Relaxed structures from a DFT study of these cases:
- an O vacancy with added NH near the interface of amorphous ZrO2 on amorphous Al2O3
- an O vacancy near the interface of amorphous ZrO2 on amorphous Al2O3

They can include metastable forms and reference structures, such as a clean host or a free molecule. Learned potentials proposed many of the starting structures, and made any amorphous part.

A periodic cell (Al52HNO157Zr40, charge +1, net moment 1 μB), relaxed in r2SCAN:
251
Lattice="11 0 0 0 11 0 0 0 23.5601" pbc="T T T"
O 0.688 4.502 0.134
Al 3.27 7.127 0.068
Zr 0.008 6.55 0.152
Zr 4.604 2.253 0.419
Zr 1.096 9.456 0.369
O 9.593 3.088 0.51
O 3.712 5.401 0.542
O 7.065 7.23 0.534
O 2.297 0.141 0.574
Zr 8.108 1.791 0.814
Zr 4.461 9.979 1.028
O 10.078 8.276 1.051
Zr 8.024 8.894 1.064
O 1.647 7.543 1.263
O 4.358 7.765 1.407
O 8.569 10.935 1.442
O 7.43 4.958 1.587
O 0.831 1.924 1.663
O 6.292 9.8 1.752
Zr 5.337 5.783 1.866
O 4.333 1.071 1.992
O 4.989 3.67 2.003
O 10.202 5.848 2.114
Zr 10.985 3.789 2.151
O 0.759 9.789 2.392
O 6.957 1.627 2.605
O 3.332 9.866 2.713
Zr 2.071 0.582 2.761
O 1.608 4.298 3.059
Zr 10.643 8.028 3.051
O 8.484 8.93 3.125
Zr 2.961 7.92 3.232
Zr 8.277 5.322 3.381
O 3.928 6.135 3.367
O 6.641 6.677 3.384
Zr 7.406 10.778 3.408
Zr 5.168 2.392 3.589
O 9.477 3.569 3.571
O 1.255 7.024 3.887
O 3.286 1.591 4.115
O 6.94 3.927 4.238
O 9.024 0.69 4.286
O 9.373 6.938 4.399
O 0.972 0.729 4.479
O 6.072 9.587 4.478
Zr 2.627 5.006 4.59
O 4.386 3.917 4.699
Zr 7.439 7.935 4.885
O 10.927 8.945 4.949
Zr 8.343 2.503 5.052
O 6.451 1.474 5.183
O 3.428 8.377 5.154
Zr 10.42 10.793 5.535
O 1.793 3.398 5.638
O 8.532 9.548 5.721
O 7.477 5.992 5.767
Zr 2.346 1.421 5.966
Zr 5.789 4.755 5.995
O 1.522 5.913 6.149
Zr 10.826 7.13 6.071
Zr 4.76 9.454 6.143
O 4.156 0.427 6.296
O 10.06 2.011 6.307
O 10.111 5.152 6.299
O 4.105 5.904 6.451
O 7.646 3.453 6.743
O 6.471 8.32 6.678
O 1.345 10.845 6.785
O 4.821 3.254 7.204
Zr 0.67 4.096 7.178
Zr 5.781 1.433 7.394
O 1.043 8.097 7.432
O 7.819 0.792 7.624
Zr 8.433 5.236 7.583
Zr 2.814 6.916 7.636
Zr 7.819 9.673 7.603
O 9.972 10.458 7.598
O 9.355 7.292 7.698
O 1.55 2.322 7.925
O 5.83 10.381 7.936
O 6.363 5.312 8.029
O 3.719 8.759 7.962
Zr 9.582 1.596 8.265
Zr 0.814 9.884 8.444
O 9.956 3.746 8.458
O 1.48 5.435 8.52
O 4.005 1.017 8.908
Zr 5.047 4.192 9.041
O 6.188 2.429 9.215
O 3.972 6.128 9.437
O 0.039 0.721 9.548
O 8.471 9.297 9.519
Zr 4.339 10.046 9.521
O 8.555 5.605 9.641
Zr 2.248 1.765 9.788
O 3.17 3.678 9.79
Zr 9.505 7.433 9.908
O 2.226 10.445 9.86
O 2.021 7.505 10.086
O 5.87 8.499 10.114
O 0.138 8.673 10.093
O 8.962 2.14 10.15
Zr 2.032 5.324 10.458
O 0.813 3.669 10.634
Zr 9.599 4.034 10.642
O 5.827 10.914 10.746
Zr 5.645 1.867 11.102
O 5.558 4.019 11.081
O 10.715 6.03 11.071
Zr 4.636 7.22 11.057
H 6.933 6.554 11.18
Zr 7.345 9.631 11.216
O 3.681 8.985 11.376
Zr 10.204 0.872 11.487
O 3.723 1.625 11.453
O 8.596 7.899 11.639
Zr 1.577 9.005 11.646
O 1.312 1.433 11.783
O 8.221 0.369 11.952
N 6.384 6.505 12.05
O 3.193 6.078 12.098
O 8.275 4.369 12.176
O 10.213 2.738 12.307
Al 6.548 4.682 12.334
O 10.964 10.118 12.315
Al 0.922 3.17 12.379
Al 2.773 1.237 12.921
O 6.48 2.165 12.943
Al 10.814 6.276 12.857
O 1.132 7.493 13.022
O 0.774 4.808 13.176
Al 7.666 7.356 13.165
O 7.043 9.11 13.184
O 2.145 10.467 13.393
Al 8.125 1.365 13.536
O 2.265 2.908 13.554
O 9.174 6.281 13.681
O 4.278 0.645 13.814
Al 2.768 6.625 13.786
O 9.829 0.749 13.868
O 6.652 4.615 14.094
O 3.574 8.212 14.126
Al 0.334 10.693 14.083
Al 8.442 4.555 14.18
Al 5.63 1.562 14.411
Al 3.616 10.026 14.441
O 8.658 2.822 14.494
O 4.423 5.887 14.57
O 7.033 0.492 14.718
Al 1.56 4.099 14.842
Al 6.881 9.723 14.844
O 6.817 7.311 14.901
O 0.876 1.206 15.074
Al 10.24 2.131 15.102
O 1.995 5.843 15.239
Al 4.941 7.552 15.163
Al 5.401 4.637 15.314
O 5.211 9.492 15.423
O 10.834 9.645 15.405
O 10.845 3.859 15.453
O 5.201 2.838 15.566
O 8.239 9.191 15.84
O 8.445 5.218 15.978
O 3.076 10.802 15.951
Al 8.209 7.329 16.116
Al 2.199 1.341 16.233
O 2.392 3.196 16.177
O 9.984 7.092 16.39
O 9.659 1.228 16.517
Al 10.249 5.197 16.609
Al 9.332 10.429 16.559
Al 0.066 8.46 16.694
O 4.332 7.34 16.819
Al 2.278 6.258 16.991
O 5.848 4.9 17.061
Al 4.338 10.322 17.194
Al 5.497 2.422 17.334
O 1.637 7.923 17.339
O 5.296 0.747 17.438
O 7.244 2.855 17.522
Al 7.641 4.66 17.503
O 0.728 5.502 17.525
O 7.346 7.166 17.679
Al 8.508 1.664 17.752
O 10.35 9.694 17.824
O 8.021 10.983 17.81
O 2.475 1.544 17.94
Al 2.525 3.389 17.971
Al 5.601 7.626 17.994
O 9.582 4.374 18.107
O 3.191 5.179 18.078
O 5.533 9.351 18.189
O 2.965 10.076 18.393
O 4.396 3.164 18.593
Al 4.9 4.981 18.644
Al 2.125 8.659 18.882
Al 6.887 10.235 18.895
O 1.147 3.543 19.133
Al 0.136 5.046 19.208
O 7.597 5.112 19.244
O 9.105 2.063 19.331
O 5.302 6.592 19.361
Al 10.676 10.376 19.43
Al 2.658 0.506 19.454
Al 7.989 6.953 19.46
O 0.831 0.636 19.74
O 9.72 6.852 19.652
O 7.644 8.839 19.702
Al 8.796 3.841 19.78
O 0.673 8.987 19.848
O 1.112 6.24 20.153
O 3.043 7.914 20.157
O 6.672 0.424 20.27
Al 0.964 2.309 20.391
O 2.718 1.998 20.479
O 5.323 4.437 20.454
Al 3.95 3.211 20.579
Al 10.992 7.548 20.596
O 9.423 10.785 20.574
Al 8.232 1.28 20.72
O 10.241 4.242 20.736
O 3.723 10.631 20.759
Al 2.674 6.306 20.997
O 7.819 3.049 21.072
Al 5.689 6.083 21.185
O 7.247 6.948 21.187
O 2.956 4.523 21.34
Al 5.248 0.286 21.443
Al 7.22 8.689 21.408
Al 3.94 8.876 21.382
O 5.04 2.223 21.594
O 5.637 9.363 21.709
Al 6.349 3.464 21.848
O 4.296 6.952 21.942
O 0.403 2.399 22.095
O 0.034 8.064 22.301
Al 9.49 10.618 22.323
O 8.416 0.996 22.496
Al 10.307 3.846 22.543
O 6.334 5.07 22.609
O 1.92 6.347 22.649
O 8.37 9.28 22.605
O 9.377 5.496 22.94
O 3.079 8.922 23.036
Al 2.453 4.541 23.107
O 0.022 10.951 23.082
O 5.075 0.356 23.225
O 2.72 2.768 23.434
Al 1.234 1.523 23.486
O 6.552 2.704 23.51
Al 7.712 5.696 23.517

A periodic cell (Al52HNO157Zr40, charge +1, net moment 1 μB), relaxed in r2SCAN:
251
Lattice="11 0 0 0 11 0 0 0 23.5601" pbc="T T T"
Al 3.311 7.108 0.031
O 0.734 4.479 0.107
Zr 0.058 6.524 0.118
Zr 4.635 2.254 0.416
Zr 1.151 9.442 0.351
O 2.357 0.134 0.548
O 9.643 3.075 0.489
O 3.743 5.383 0.519
O 7.138 7.228 0.517
Zr 8.147 1.815 0.808
Zr 4.516 9.965 0.973
O 10.13 8.225 1.076
Zr 8.102 8.86 1.103
O 1.697 7.538 1.208
O 4.423 7.742 1.357
O 7.498 4.933 1.538
O 8.601 10.946 1.458
O 0.871 1.885 1.64
O 6.333 9.764 1.746
Zr 5.391 5.747 1.831
O 4.409 1.077 1.995
O 5.041 3.669 1.979
Zr 0.04 3.751 2.144
O 10.303 5.797 2.085
O 0.827 9.768 2.37
Zr 2.105 0.554 2.738
O 7.064 1.698 2.652
O 3.404 9.869 2.651
Zr 10.807 7.891 3.036
O 1.655 4.228 3.067
Zr 3.111 7.902 3.166
O 8.531 8.968 3.184
Zr 8.326 5.285 3.336
O 6.734 6.666 3.339
Zr 7.43 10.802 3.334
O 4.05 6.11 3.358
O 9.5 3.499 3.543
Zr 5.168 2.41 3.6
O 1.47 6.902 3.725
O 3.275 1.589 4.103
O 6.975 3.97 4.252
O 9.444 6.869 4.318
O 0.957 0.743 4.463
O 8.93 0.519 4.572
Zr 2.591 5.094 4.587
O 6.243 9.668 4.562
O 4.372 3.932 4.668
Zr 7.476 7.927 4.865
O 0.14 8.846 4.868
Zr 8.336 2.491 5.077
O 3.549 8.413 5.064
O 6.378 1.56 5.192
Zr 10.562 10.639 5.504
O 1.821 3.465 5.663
O 7.442 6.041 5.82
Zr 2.337 1.462 5.961
Zr 5.73 4.781 5.972
O 8.922 8.939 6.006
O 1.377 6.006 6.123
Zr 10.568 7.217 6.21
Zr 4.77 9.464 6.188
O 4.135 0.433 6.275
O 10.069 2.268 6.334
O 9.989 5.196 6.295
O 3.999 5.914 6.403
O 7.569 3.45 6.74
O 6.491 8.386 6.684
O 1.339 10.858 6.77
Zr 0.578 4.139 7.121
O 4.756 3.27 7.17
Zr 5.754 1.46 7.349
O 7.826 0.832 7.494
O 0.928 8.136 7.501
Zr 8.331 5.192 7.593
Zr 2.714 6.905 7.639
Zr 7.839 9.727 7.609
O 9.96 10.566 7.559
O 1.439 2.362 7.923
O 3.674 8.77 7.944
O 6.289 5.313 8.021
O 9.35 7.109 7.951
O 5.821 10.428 7.954
Zr 9.573 1.661 8.224
O 9.866 3.876 8.53
O 1.437 5.435 8.513
Zr 0.768 9.93 8.49
O 3.895 1.033 8.845
Zr 4.954 4.172 9.02
O 6.124 2.403 9.186
O 3.961 6.056 9.365
O 0.003 0.766 9.542
O 8.374 9.35 9.504
Zr 4.281 10.098 9.509
Zr 2.188 1.795 9.771
O 3.113 3.668 9.816
O 8.284 5.558 9.759
O 2.18 10.459 9.86
Zr 9.527 7.517 9.981
O 8.899 2.135 10.113
H 7.419 5.754 10.136
O 5.779 8.48 10.13
O 0.009 8.826 10.111
O 2.181 7.447 10.277
Zr 2.013 5.369 10.471
O 0.742 3.716 10.663
Zr 9.567 3.968 10.701
O 5.792 10.943 10.696
O 5.604 4.036 11.032
Zr 4.401 7.285 10.996
Zr 5.639 1.889 11.11
O 10.608 6.077 11.079
Zr 7.223 9.606 11.222
O 3.713 1.625 11.436
O 3.663 9.14 11.431
Zr 10.163 0.796 11.479
O 8.374 7.815 11.586
Zr 1.567 8.979 11.623
O 1.277 1.435 11.768
O 8.18 0.354 11.947
O 8.226 4.424 12.198
O 3.213 5.939 12.169
N 6.124 6.584 12.213
O 10.147 2.683 12.278
Al 6.487 4.752 12.335
Al 0.867 3.156 12.379
O 10.93 10.098 12.351
Al 2.75 1.234 12.9
Al 10.767 6.28 12.884
O 6.463 2.165 12.952
O 1.121 7.459 13.023
O 0.651 4.773 13.196
Al 7.559 7.367 13.19
O 7.034 9.144 13.217
O 2.114 10.48 13.4
Al 8.108 1.365 13.537
O 2.219 2.906 13.541
O 9.114 6.329 13.694
O 4.254 0.656 13.814
Al 2.773 6.599 13.797
O 9.803 0.744 13.88
O 6.615 4.632 14.095
O 3.55 8.208 14.141
Al 0.319 10.691 14.094
Al 8.404 4.571 14.18
Al 5.609 1.565 14.419
Al 3.585 10.029 14.429
O 8.648 2.838 14.482
O 4.405 5.896 14.63
O 7.018 0.509 14.738
Al 1.529 4.077 14.843
O 6.786 7.326 14.941
Al 6.87 9.742 14.876
O 0.852 1.205 15.088
Al 10.217 2.126 15.115
O 1.97 5.818 15.232
Al 4.92 7.566 15.184
Al 5.389 4.643 15.34
O 5.192 9.507 15.439
O 10.821 9.644 15.417
O 10.833 3.835 15.489
O 5.198 2.847 15.576
O 8.23 9.193 15.857
O 3.06 10.791 15.949
O 8.433 5.216 15.981
Al 8.208 7.328 16.119
Al 2.192 1.329 16.229
O 2.392 3.185 16.167
O 9.984 7.082 16.39
O 9.64 1.221 16.523
Al 10.243 5.187 16.612
Al 9.335 10.421 16.567
Al 0.064 8.451 16.695
O 4.333 7.365 16.848
Al 2.264 6.241 16.981
O 5.858 4.906 17.077
Al 4.356 10.301 17.169
Al 5.499 2.413 17.335
O 1.638 7.91 17.326
O 5.288 0.743 17.415
O 7.242 2.85 17.541
Al 7.648 4.656 17.517
O 0.723 5.491 17.527
O 7.366 7.164 17.697
Al 8.501 1.653 17.765
O 10.351 9.679 17.832
O 8.028 10.97 17.829
O 2.485 1.536 17.934
Al 2.533 3.378 17.958
Al 5.62 7.626 18.006
O 9.58 4.363 18.107
O 3.198 5.173 18.064
O 5.56 9.352 18.201
O 2.989 10.061 18.381
O 4.399 3.16 18.593
Al 4.903 4.98 18.642
Al 2.149 8.645 18.861
Al 6.918 10.21 18.921
O 1.163 3.531 19.126
Al 0.15 5.034 19.207
O 9.124 2.052 19.334
O 7.616 5.109 19.261
Al 2.686 0.49 19.438
O 5.321 6.583 19.369
Al 10.698 10.361 19.43
Al 8.015 6.945 19.472
O 0.857 0.618 19.731
O 9.746 6.841 19.653
O 7.668 8.821 19.737
Al 8.814 3.831 19.78
O 0.703 8.976 19.838
O 1.136 6.23 20.139
O 3.071 7.902 20.138
O 6.704 0.414 20.279
Al 0.992 2.289 20.373
O 5.353 4.421 20.446
O 2.744 1.977 20.472
Al 3.977 3.191 20.559
Al 0.022 7.54 20.585
O 9.45 10.77 20.581
Al 8.264 1.27 20.729
O 10.266 4.23 20.725
O 3.765 10.617 20.742
Al 2.705 6.291 20.966
O 7.848 3.041 21.08
Al 5.718 6.067 21.175
O 7.282 6.927 21.212
O 2.985 4.508 21.31
Al 5.279 0.283 21.436
Al 7.253 8.669 21.449
Al 3.976 8.864 21.357
O 5.066 2.213 21.583
O 5.666 9.349 21.731
Al 6.37 3.456 21.838
O 4.327 6.939 21.923
O 0.434 2.378 22.076
O 0.061 8.058 22.291
Al 9.524 10.609 22.33
O 8.455 0.989 22.502
Al 10.35 3.829 22.524
O 6.348 5.059 22.612
O 1.956 6.329 22.618
O 8.408 9.274 22.639
O 9.422 5.482 22.913
O 3.12 8.912 23.01
Al 2.49 4.523 23.079
O 0.062 10.938 23.078
O 5.133 0.365 23.216
O 2.754 2.753 23.414
Al 1.274 1.503 23.46
O 6.583 2.694 23.501
Al 7.756 5.696 23.47

A periodic cell (Al52HNO157Zr40, charge +1, net moment 1 μB), relaxed in r2SCAN:
251
Lattice="11 0 0 0 11 0 0 0 23.5601" pbc="T T T"
O 0.697 4.5 0.135
Al 3.279 7.124 0.075
Zr 0.015 6.548 0.156
Zr 4.613 2.255 0.419
Zr 1.105 9.455 0.37
O 9.603 3.086 0.516
O 3.721 5.4 0.545
O 7.065 7.23 0.53
O 2.308 0.138 0.569
Zr 8.118 1.787 0.816
Zr 4.472 9.975 1.029
O 10.085 8.274 1.051
Zr 8.03 8.892 1.066
O 1.649 7.54 1.28
O 4.368 7.764 1.408
O 8.578 10.927 1.433
O 7.444 4.963 1.587
O 0.846 1.923 1.661
O 6.3 9.796 1.762
Zr 5.357 5.782 1.862
O 4.332 1.073 1.989
O 5.003 3.667 1.996
Zr 0.004 3.784 2.15
O 10.22 5.848 2.115
O 0.771 9.794 2.39
O 6.965 1.615 2.601
O 3.343 9.859 2.712
Zr 2.088 0.579 2.758
O 1.633 4.297 3.049
Zr 10.662 8.027 3.047
O 8.5 8.927 3.12
Zr 2.979 7.918 3.241
Zr 8.301 5.329 3.384
O 3.949 6.139 3.367
O 6.658 6.683 3.378
Zr 7.42 10.771 3.419
Zr 5.184 2.381 3.583
O 9.499 3.576 3.571
O 1.272 7.022 3.915
O 3.328 1.548 4.138
O 6.958 3.917 4.22
O 9.049 0.699 4.25
O 9.406 6.945 4.394
O 0.978 0.743 4.454
O 6.078 9.587 4.487
Zr 2.656 4.995 4.581
O 4.406 3.913 4.68
Zr 7.471 7.935 4.877
O 10.951 8.947 4.949
Zr 8.368 2.497 5.031
O 6.462 1.465 5.173
O 3.451 8.384 5.163
Zr 10.432 10.8 5.519
O 1.815 3.391 5.628
O 7.531 5.979 5.72
O 8.539 9.577 5.684
Zr 2.346 1.407 5.963
Zr 5.832 4.752 5.963
Zr 10.905 7.136 6.06
O 1.596 5.901 6.165
Zr 4.785 9.442 6.16
O 10.086 1.993 6.284
O 10.186 5.161 6.29
O 4.145 0.411 6.385
O 4.164 5.904 6.442
O 7.721 3.456 6.72
O 6.505 8.31 6.674
O 1.321 10.839 6.75
O 4.869 3.252 7.167
Zr 0.735 4.106 7.188
Zr 5.814 1.431 7.382
O 1.114 8.086 7.447
Zr 8.489 5.255 7.545
O 7.835 0.79 7.573
Zr 7.844 9.673 7.585
O 9.965 10.459 7.595
Zr 2.884 6.891 7.657
O 9.402 7.312 7.669
O 1.608 2.304 7.912
O 6.427 5.314 7.971
O 3.788 8.726 7.992
O 5.865 10.367 7.973
Zr 9.583 1.603 8.235
O 10.017 3.745 8.443
Zr 0.796 9.877 8.437
O 1.505 5.462 8.548
Zr 5.095 4.225 8.993
O 4.151 1.078 9.071
O 6.273 2.448 9.153
O 4.065 6.061 9.394
O 0.04 0.749 9.534
O 8.42 9.264 9.508
Zr 4.352 10.057 9.536
O 8.598 5.606 9.599
O 3.199 3.652 9.733
Zr 2.21 1.778 9.819
O 2.249 10.492 9.762
Zr 9.541 7.456 9.903
O 8.956 2.157 10.11
O 0.12 8.726 10.056
O 2.308 7.405 10.329
O 5.834 8.42 10.27
Zr 2.106 5.29 10.468
O 0.845 3.64 10.635
Zr 9.626 4.044 10.573
O 5.825 10.881 10.807
Zr 5.507 1.835 10.928
O 5.521 3.966 11.014
Zr 4.362 7.277 11.05
O 10.72 6.022 11.071
H 6.891 6.419 11.125
Zr 7.336 9.59 11.228
O 3.656 9.154 11.433
Zr 10.179 0.852 11.463
O 3.616 1.643 11.476
O 8.612 7.878 11.644
Zr 1.554 8.971 11.617
O 1.234 1.413 11.818
O 8.2 0.374 11.943
O 8.222 4.414 12.144
N 6.484 6.299 12.058
O 3.287 5.899 12.203
O 10.143 2.768 12.258
O 10.925 10.098 12.314
Al 0.871 3.161 12.392
Al 6.464 4.372 12.401
Al 2.712 1.217 12.947
O 6.401 2.311 12.851
Al 10.829 6.263 12.853
O 1.167 7.46 13.021
O 0.741 4.783 13.196
Al 7.688 7.303 13.159
O 7.023 9.045 13.183
O 2.106 10.457 13.419
Al 8.118 1.404 13.479
O 2.209 2.883 13.573
O 9.193 6.257 13.694
O 4.248 0.652 13.798
O 9.82 0.78 13.843
Al 2.797 6.581 13.816
O 6.648 4.607 14.145
O 3.602 8.19 14.102
Al 0.305 10.685 14.072
Al 8.434 4.596 14.234
Al 5.591 1.616 14.332
Al 3.606 10.018 14.426
O 8.643 2.848 14.454
O 6.986 0.529 14.604
O 4.421 5.883 14.641
Al 6.865 9.759 14.804
Al 1.534 4.083 14.854
O 6.827 7.273 14.908
O 0.845 1.189 15.102
Al 10.219 2.132 15.102
Al 4.958 7.554 15.176
O 1.979 5.825 15.251
Al 5.398 4.639 15.362
O 5.213 9.499 15.409
O 10.794 9.646 15.4
O 10.82 3.852 15.476
O 5.189 2.834 15.566
O 8.2 9.223 15.829
O 3.078 10.794 15.948
O 8.441 5.213 16.007
Al 8.188 7.362 16.133
Al 2.185 1.326 16.239
O 2.376 3.185 16.183
O 9.962 7.106 16.4
O 9.609 1.233 16.499
Al 10.236 5.202 16.628
Al 9.316 10.431 16.561
Al 0.055 8.467 16.693
O 4.331 7.37 16.831
Al 2.26 6.253 16.996
O 5.849 4.903 17.092
Al 4.337 10.314 17.194
Al 5.487 2.408 17.335
O 1.627 7.924 17.333
O 5.296 0.736 17.463
O 7.231 2.853 17.533
Al 7.637 4.656 17.529
O 0.712 5.51 17.539
O 7.34 7.177 17.696
Al 8.492 1.662 17.764
O 10.345 9.704 17.822
O 8.015 10.98 17.823
O 2.475 1.535 17.944
Al 2.523 3.38 17.973
Al 5.594 7.628 18.012
O 9.577 4.371 18.125
O 3.185 5.177 18.074
O 5.527 9.351 18.203
O 2.961 10.071 18.394
O 4.388 3.16 18.595
Al 4.888 4.978 18.657
Al 2.123 8.655 18.879
Al 6.878 10.236 18.906
O 1.147 3.54 19.137
Al 0.135 5.043 19.221
O 9.107 2.06 19.335
O 7.599 5.116 19.264
O 5.292 6.588 19.373
Al 10.675 10.375 19.433
Al 2.66 0.5 19.458
Al 7.991 6.958 19.473
O 0.832 0.633 19.744
O 9.721 6.853 19.663
O 7.641 8.842 19.713
Al 8.798 3.84 19.793
O 0.67 8.984 19.843
O 1.112 6.238 20.163
O 3.039 7.914 20.161
O 6.674 0.424 20.282
Al 0.965 2.305 20.394
O 2.719 1.993 20.483
O 5.323 4.43 20.458
Al 3.949 3.206 20.586
Al 10.995 7.549 20.602
O 9.425 10.781 20.579
Al 8.237 1.275 20.727
O 10.245 4.238 20.744
O 3.725 10.628 20.763
Al 2.676 6.306 21.003
O 7.82 3.045 21.075
Al 5.691 6.079 21.189
O 7.246 6.948 21.196
O 2.957 4.523 21.342
Al 7.219 8.689 21.418
Al 3.94 8.873 21.386
Al 5.249 0.283 21.45
O 5.04 2.221 21.602
O 5.636 9.36 21.718
Al 6.352 3.46 21.852
O 4.298 6.95 21.945
O 0.409 2.396 22.098
O 0.045 8.067 22.305
Al 9.497 10.615 22.329
O 8.428 0.996 22.499
Al 10.315 3.843 22.55
O 6.337 5.066 22.613
O 8.377 9.278 22.608
O 1.926 6.347 22.658
O 9.385 5.495 22.942
O 3.082 8.917 23.041
Al 2.461 4.54 23.112
O 0.032 10.95 23.082
O 5.088 0.355 23.23
O 2.729 2.768 23.432
Al 1.244 1.519 23.484
O 6.563 2.7 23.51
Al 7.72 5.697 23.515
